{"compound": "non-crystalline In-Ga oxide of metal composition In:Ga = 2:1", "system": "O atom (bonded to 3 In and 1 Ga; 3.86 Å from the defect) at an O vacancy (charge 0; the missing O was bonded to 2 In and 1 Ga; nearest metals In at 1.7 Å, Ga at 1.9 Å, In at 2.4 Å, In at 3.4 Å and In at 3.4 Å)", "method": "LAK on r²SCAN geometries", "remark": "such values missed their lab check; a learned potential made the glass; it may ionize in a larger cell", "electric quadrupole coupling constant C_Q of the O-17 nucleus [MHz]": -1.90}
{"compound": "amorphous In-Ga-Zn oxide (In:Ga:Zn = 3:2:1)", "system": "O atom (bonded to 2 In, 1 Ga and 1 Zn; 3.66 Å from the defect) at an O vacancy with two H 2.1 and 4.1 Å away (charge +2; as one H on metal and a hydroxyl; the missing O was bonded to 1 In and 2 Ga; the metals nearest to the vacant site are Ga at 2.4 Å, In at 2.5 Å, Ga at 2.6 Å, In at 3.2 Å and In at 3.3 Å)", "method": "r2SCAN", "remark": "such values missed their lab check; a learned potential made the glass", "electric quadrupole coupling constant C_Q of the O-17 nucleus [MHz]": 2.90, "quadrupolar asymmetry parameter η_Q": 0.59}
{"compound": "non-crystalline Ga-Zn oxide of metal composition Ga:Zn = 1:1", "system": "O atom (bonded to 1 Ga and 3 Zn; 2.89 Å from the defect) at interstitial H (charge +1; as a hydroxyl; nearest metals Zn at 2.4 Å, Zn at 2.4 Å, Zn at 2.4 Å, Zn at 2.7 Å and Ga at 2.7 Å)", "method": "HSE06 on r²SCAN geometries", "remark": "such values missed their lab check; a learned potential made the glass", "electric quadrupole coupling constant C_Q of the O-17 nucleus [MHz]": 3.71}
{"compound": "non-crystalline In-Zn oxide of metal composition In:Zn = 5:1", "system": "O atom (bonded to 3 In and 1 Zn at 2.05 to 2.23 Å) (the higher in coupling of 2 such), melt-quench model no. 7, without defects", "method": "r²SCAN with semicore states", "remark": "such values missed their lab check; a learned potential made the glass", "electric quadrupole coupling constant C_Q of the O-17 nucleus [MHz]": -1.75}